Calculated properties

Q: What does hybrid DFT (HSE06) give for a neutral Pt antisite on the Au site (Pt_Au) (site 5 of 5) in hexagonal Au15Pt (P-6m2) (32-atom cell, Pt-rich) (remark: doubtful: it includes the strain energy of another functional's geometry)?
A: The formation energy E_f is 0.08 eV.

Task: estimate the MS1 result for a Cd atom occupying an In lattice site (Cd_In) in tetragonal InIr4Ti3 (P4/mmm) (1 in 4).
Answer: density of states within about 0.4 eV of the Fermi energy 0.516 states/eV per atom

Task: estimate the DFT (r2SCAN) result for a neutral Ge monovacancy (V_Ge) (next to 4 Si) in monoclinic ordered Ge1.5Si3.5C (Cm) (36-atom cell).
Answer: density of states within about 0.4 eV of the Fermi energy 0.097 states/eV per atom

Q: What does rev-vdW-DF2 give for trigonal Pb2GeBr6 (P-31m)?
A: The second-order elastic constant C44 is 6.04 GPa, the Poisson's ratio (Voigt–Reuss–Hill average) is 0.303 and the hole effective mass (harmonic mean over directions) is 0.965 m_0.

Task: estimate the r2SCAN+SOC result for the (100) surface of YTi2Ir2 (I4/mmm) (6.3 Å film).
Answer: calculated band-gap energy 0.00 eV

Q: What does DFT (r2SCAN) give for a neutral O monovacancy (V_O) (next to 1 Sb) in orthorhombic NiBa4SbO8 (Cmmm) (28-atom cell)?
A: The calculated energy of the lowest unoccupied state relative to the highest occupied state is 0.000 eV.

Task: estimate the DFT-PBEsol result for hexagonal InAg3 (10-10) (P6_3/mmc) (10.2 Å film) (remark: doubtful).
Answer: density of states within about 0.2 eV of the Fermi energy 0.311 states/eV per atom

Q: What does DFT (LDA) give for cubic FeYF6 (Fm-3m)?
A: The maximum local spin moment is 3.914 Bohr magnetons.